First-principles data

| crystal | symmetry | theory | λ_dip (reflectance) [nm] | R at the reflectance dip [%] |
|---|---|---|---|---|
| ScAgZnGa | F-43m | r2SCAN meta-GGA | 420 | 42 |